Compound, System, Theory, Remark, Result
amorphous-phase Ga₂O₃, "Ga atom (bonded to 5 O; 3.60 Å from the defect) at interstitial H (charge +1; as a hydroxyl; nearest metals Ga at 2.3 Å, Ga at 2.6 Å, Ga at 2.7 Å, Ga at 2.7 Å and Ga at 2.9 Å)", LAK on r2SCAN geometries, such values missed their lab check; a learned potential made the glass, ⁷¹Ga quadrupolar coupling constant C_Q 17.2 MHz
amorphous In-Ga oxide (In:Ga = 1:5), "Ga atom (bonded to 5 O; 3.92 Å from the defect) at an O vacancy holding one H (charge -1; as H on metal; the missing O was bonded to 1 In and 2 Ga; nearest metals Ga at 1.4 Å, Ga at 1.6 Å, In at 2.4 Å, Ga at 2.8 Å and Ga at 3.4 Å)", r2SCAN, "such values missed their lab check; a learned potential made the glass; metals trap two of the electrons, and in HSE06 such forms are almost never as stable as charge +1; the sign means little, as η is near 1", ⁷¹Ga quadrupolar coupling constant C_Q -10.5 MHz; quadrupolar asymmetry parameter η_Q 0.96
"amorphous multicomponent oxide with In, Ga and Zn cations in a mole ratio of 1:2:1", "Ga atom (bonded to 5 O; 3.89 Å from the defect) at an O vacancy (charge +2; the missing O was bonded to 2 Ga and 1 Zn; nearest metals Ga at 1.9 Å, Zn at 2.3 Å, Ga at 2.6 Å, Zn at 3.2 Å and Zn at 3.2 Å)", LAK on r2SCAN geometries, such values missed their lab check; a learned potential made the glass, ⁷¹Ga quadrupolar coupling constant C_Q 11.7 MHz
amorphous In-Ga-O with In:Ga = 2:1, "Ga atom (with a share of the trapped electrons; neighbours O at 1.85, 1.87 and 1.92 Å; nearest metal In at 2.68 Å; 1.71 Å from the defect) at an O vacancy (charge 0; the missing O was bonded to 2 In and 2 Ga; nearest metals In at 1.7 Å, Ga at 1.7 Å, In at 2.1 Å, Ga at 2.9 Å and Ga at 3.6 Å)", HSE06 on r2SCAN geometries, "such values missed their lab check; a learned potential made the glass; includes a lasting rearrangement of the glass; the sign means little, as η is near 1", ⁷¹Ga quadrupolar coupling constant C_Q 14.0 MHz; quadrupolar asymmetry parameter η_Q 0.90
amorphous In-Ga-O with In:Ga = 1:1, "Ga atom (bonded to 4 O at 1.81 to 1.87 Å), defect-free, quenched sample 8", r2SCAN with semicore states, such values missed their lab check; a learned potential made the glass, ⁷¹Ga quadrupolar coupling constant C_Q 25.7 MHz
amorphous In-Ga-Zn oxide (In:Ga:Zn = 1:4:1), "Ga atom (bonded to 4 O at 1.81 to 1.92 Å) (the higher in coupling of 2 such), defect-free, quenched sample 3", r2SCAN with semicore states, such values missed their lab check; a learned potential made the glass, ⁷¹Ga quadrupolar coupling constant C_Q 27.9 MHz
amorphous Ga-Zn-O with Ga:Zn = 5:1, "Ga atom (bonded to 4 O at 1.82 to 1.86 Å), defect-free, quenched sample 4", r2SCAN with semicore states, such values missed their lab check; a learned potential made the glass, ⁷¹Ga quadrupolar coupling constant C_Q -14.8 MHz
amorphous Ga-Zn-O with Ga:Zn = 1:2, "Ga atom (bonded to 4 O at 1.81 to 1.86 Å), defect-free, quenched sample 3", LAK on r2SCAN geometries, such values missed their lab check; a learned potential made the glass, ⁷¹Ga quadrupolar coupling constant C_Q -13.4 MHz
"amorphous multicomponent oxide with In, Ga and Zn cations in a mole ratio of 3:2:1", "Ga atom (bonded to 4 O; 3.43 Å from the defect) at interstitial H (charge +1; as a hydroxyl; nearest metals In at 2.4 Å, In at 2.6 Å, Ga at 3.0 Å, In at 3.1 Å and In at 3.3 Å)", LAK on r2SCAN geometries, such values missed their lab check; a learned potential made the glass, ⁷¹Ga quadrupolar coupling constant C_Q 10.3 MHz
amorphous Ga-Zn-O with Ga:Zn = 1:1, "Ga atom (bonded to 4 O; 3.36 Å from the defect) at an O vacancy (charge +2; the missing O was bonded to 2 Ga and 1 Zn; nearest metals Ga at 1.7 Å, Ga at 2.0 Å, Zn at 2.3 Å, Ga at 2.6 Å and Ga at 2.7 Å)", LAK on r2SCAN geometries, such values missed their lab check; a learned potential made the glass, ⁷¹Ga quadrupolar coupling constant C_Q -24.3 MHz
amorphous In-Ga-O with In:Ga = 1:2, "Ga atom (bonded to 5 O at 1.88 to 2.04 Å), defect-free, quenched sample 8", LAK on r2SCAN geometries, such values missed their lab check; a learned potential made the glass, ⁷¹Ga quadrupolar coupling constant C_Q -26.5 MHz
"amorphous multicomponent oxide with In, Ga and Zn cations in a mole ratio of 2:3:1", "Ga atom (bonded to 5 O; 3.95 Å from the defect) at interstitial H (charge -1; as a hydroxyl; nearest metals Ga at 2.3 Å, Zn at 2.5 Å, In at 2.6 Å, Ga at 3.1 Å and In at 3.1 Å)", r2SCAN, "such values missed their lab check; a learned potential made the glass; metals trap two of the electrons, and in HSE06 such forms are almost never as stable as charge +1; includes a lasting rearrangement of the glass", ⁷¹Ga quadrupolar coupling constant C_Q 12.9 MHz; quadrupolar asymmetry parameter η_Q 0.19
amorphous Ga-Zn-O with Ga:Zn = 2:1, "Ga atom (bonded to 4 O; 3.46 Å from the defect) at interstitial H (charge +1; as a hydroxyl; nearest metals Ga at 2.3 Å, Zn at 2.6 Å, Zn at 2.6 Å, Ga at 3.0 Å and Zn at 3.3 Å)", HSE06 on r2SCAN geometries, such values missed their lab check; a learned potential made the glass, ⁷¹Ga quadrupolar coupling constant C_Q -24.7 MHz
amorphous In-Ga-Zn oxide (In:Ga:Zn = 2:1:3), "Ga atom (bonded to 4 O; 2.84 Å from the defect) at interstitial H (charge +1; as a hydroxyl; nearest metals Ga at 2.5 Å, In at 2.5 Å, Ga at 2.8 Å, Zn at 2.9 Å and In at 2.9 Å)", HSE06 on r2SCAN geometries, such values missed their lab check; a learned potential made the glass, ⁷¹Ga quadrupolar coupling constant C_Q -12.2 MHz
amorphous In-Ga-Zn oxide (In:Ga:Zn = 1:3:2), "Ga atom (bonded to 4 O; 2.31 Å from the defect) at interstitial H (charge -1; as a hydroxyl; nearest metals Ga at 2.3 Å, Zn at 2.5 Å, Zn at 3.0 Å, In at 3.2 Å and Zn at 3.4 Å)", r2SCAN, "such values missed their lab check; a learned potential made the glass; metals trap two of the electrons, and in HSE06 such forms are almost never as stable as charge +1", ⁷¹Ga quadrupolar coupling constant C_Q 6.4 MHz; quadrupolar asymmetry parameter η_Q 0.54
low-density amorphous InGaZnO₄ (4.75 g/cm³), "Ga atom (bonded to 4 O; 3.68 Å from the defect) at an O vacancy holding one H (charge -1; as H on metal; the missing O was bonded to 2 In, 1 Ga and 1 Zn; nearest metals In at 1.7 Å, Ga at 2.0 Å, In at 2.4 Å, Zn at 2.7 Å and Zn at 3.4 Å)", r2SCAN, "such values missed their lab check; a learned potential made the glass; it may ionize in a larger cell; metals trap two of the electrons, and in HSE06 such forms are almost never as stable as charge +1", ⁷¹Ga quadrupolar coupling constant C_Q 21.8 MHz; quadrupolar asymmetry parameter η_Q 0.39
"amorphous multicomponent oxide with In, Ga and Zn cations in a mole ratio of 3:1:1", "Ga atom (bonded to 4 O; 3.51 Å from the defect) at interstitial H (charge -1; as a hydroxyl; nearest metals Zn at 2.3 Å, In at 2.4 Å, In at 2.5 Å, In at 3.0 Å and In at 3.2 Å)", HSE06 on r2SCAN geometries, "such values missed their lab check; a learned potential made the glass; it may ionize in a larger cell; metals trap two of the electrons, and in HSE06 such forms are almost never as stable as charge +1", ⁷¹Ga quadrupolar coupling constant C_Q 27.3 MHz
"amorphous multicomponent oxide with In, Ga and Zn cations in a mole ratio of 1:1:4", "Ga atom (bonded to 4 O at 1.84 to 1.90 Å), defect-free, quenched sample 6", LAK on r2SCAN geometries, such values missed their lab check; a learned potential made the glass, ⁷¹Ga quadrupolar coupling constant C_Q 16.2 MHz